Calculated properties

Crystal & Space group & System & Method & Remark & Result \\
\hline
diamond-cubic germanium & - & defect pair of N at a substitutional site and the O interstitial, at the measured lattice, charge 0, spin 1/2, about C1 symmetry, nucleus: Ge with 4 Ge at 2.44 to 2.45 Å, 2.45 Å from the atom with the most spin & PBEsol on HSE06 geometries & - & Voronoi atomic spin population ρ 0.040 electrons \\
baddeleyite-type hafnium oxide & - & defect pair of a Ba atom occupying a Hf lattice site and a F atom occupying an O lattice site, charge 0, spin 1/2, on the O site with 3 Hf at a mean 2.08 Å, about C1 symmetry, nucleus: F with 2 Hf at 2.06 to 2.19 Å and 1 Ba at 2.40 Å, part of the defect, 4.95 Å from the atom with the most spin & HSE06 & this charge is never the stable one & Voronoi atomic spin population ρ 0.000 electrons \\
β-silicon nitride & - & defect pair of a Mg atom occupying a Si lattice site and a Si antisite on the N site, charge 0, spin 1/2, on the N site with 3 Si at a mean 1.73 Å, about Cs symmetry, nucleus: Si with 3 N at 1.75 to 1.76 Å, with the most spin & HSE06 & - & Voronoi atomic spin population ρ 0.274 electrons; local s-channel spin population (PAW-sphere projection) 0.068 electrons; PAW-sphere p spin population of the atom 0.094 electrons; integrated d spin density inside the atomic PAW sphere 0.008 electrons \\
zinc-blende Si₀.₅Ge₀.₅ & No. 216 & Ni atom occupying a Si lattice site, an ordered alloy, charge -1, spin 1/2, about Cs symmetry, nucleus: Ni with 4 Ge at 2.29 to 2.35 Å, part of the defect and with the most spin & PBEsol on HSE06 geometries & not the lowest state that a search found; not HSE06's ground state & Voronoi atomic spin population ρ 0.354 electrons \\
zinc-blende InP & F-43m & O on P's site next to interstitial H, charge +1, spin 1/2, about C3v symmetry, nucleus: P with 4 In at 2.55 to 2.56 Å, 8.11 Å from the atom with the most spin, mean of 3 alike & r2SCAN on HSE06 geometries & this charge is never the stable one & Voronoi atomic spin population ρ 0.016 electrons \\
sinoite (disilicon dinitride oxide) & - & defect pair of an Al atom occupying a Si lattice site and a B atom occupying a Si lattice site, charge 0, spin 1, about C1 symmetry, nucleus: Si with 1 O at 1.62 Å and 3 N at 1.70 to 1.77 Å, 1.77 Å from the atom with the most spin & r2SCAN on HSE06 geometries & - & Voronoi atomic spin population ρ -0.001 electrons \\
c-silicon & - & Bi-vacancy complex, charge +1, spin 1, about Cs symmetry, nucleus: Si with 4 Si at 2.35 to 2.36 Å, 3.82 Å from the atom with the most spin, mean of 4 alike & PBEsol on HSE06 geometries & the ground state is unsure; not a gapped ground state in this method & Voronoi atomic spin population ρ 0.028 electrons \\
4H-silicon carbide & - & defect pair of a Ge atom occupying a Si lattice site and an O atom occupying a C lattice site, 4H polytype, charge +1, spin 1/2, on the hexagonal site of C and the quasi-cubic site of Si, about Cs symmetry, nucleus: Si with 4 C at 1.87 to 1.89 Å, 3.09 Å from the atom with the most spin, mean of 2 alike & HSE06 & - & Voronoi atomic spin population ρ 0.008 electrons; local s-channel spin population (PAW-sphere projection) 0.002 electrons; PAW-sphere p spin population of the atom 0.002 electrons \\
monoclinic zirconia & No. 14 & defect pair of a Mg atom occupying a Zr lattice site and a vacant O site, charge -1, spin 1/2, on the O site with 3 Zr at a mean 2.09 Å, about C1 symmetry, nucleus: Zr with 7 O at 2.06 to 2.27 Å, 3.4 Å from the atom with the most spin & DD-PBE0 on HSE06 geometries & - & Voronoi atomic spin population ρ 0.009 electrons \\
zinc-blende GaAs & F-43m & Si on Ga's site next to a vacancy of Ga, charge -1, spin 1/2, about C1 symmetry, nucleus: Ga with 4 As at 2.45 to 2.48 Å, 2.45 Å from the atom with the most spin & DD-PBE0 on HSE06 geometries & - & Voronoi atomic spin population ρ 0.016 electrons \\
C-type yttrium oxide & - & Cl atom occupying an O lattice site, charge 0, spin 1/2, about C1 symmetry, nucleus: Y with 6 O at 2.23 to 2.37 Å, 3.54 Å from the atom with the most spin & r2SCAN on HSE06 geometries & - & Voronoi atomic spin population ρ 0.137 electrons \\
boron nitride & No. 216 & Ti atom occupying a B lattice site, charge 0, spin 1/2, about D2d symmetry, nucleus: Ti with 4 N at 1.85 Å, part of the defect and with the most spin & PBEsol on HSE06 geometries & - & Voronoi atomic spin population ρ 0.803 electrons \\
alpha-quartz germanium dioxide & No. 152 & defect pair of an Al atom occupying a Ge lattice site and a P atom occupying a Ge lattice site, charge +1, spin 1/2, about C1 symmetry, nucleus: P with 4 O at 1.52 to 1.55 Å, part of the defect, 4.12 Å from the atom with the most spin & r2SCAN on HSE06 geometries & HSE06, which gave the structure, may spread the hole too far & Voronoi atomic spin population ρ 0.000 electrons \\
diamond (carbon) & - & defect pair of Be at a substitutional site and Si at a substitutional site, charge -1, spin 1/2, about C3v symmetry, nucleus: C with 4 C at 1.54 to 1.56 Å, 4.23 Å from the atom with the most spin, mean of 3 alike & r2SCAN on HSE06 geometries & - & Voronoi atomic spin population ρ 0.004 electrons \\
hexagonal La2O3 & P-3m1 & Si on La's site next to a vacancy of O, charge +2, spin 1/2, on the O site with 6 La at a mean 2.73 Å, about Cs symmetry, nucleus: La with 7 O at 2.35 to 2.85 Å, 3.81 Å from the atom with the most spin, mean of 2 alike & DD-PBE0 on HSE06 geometries & - & Voronoi atomic spin population ρ 0.001 electrons \\
zinc-blende gallium phosphide & - & Sb atom occupying a Ga lattice site, charge -1, spin 1/2, about C3v symmetry, nucleus: P with 3 Ga at 2.32 to 2.35 Å and 1 Sb at 2.59 Å, 2.59 Å from the atom with the most spin, mean of 3 alike & DD-PBE0 on HSE06 geometries & - & Voronoi atomic spin population ρ 0.056 electrons \\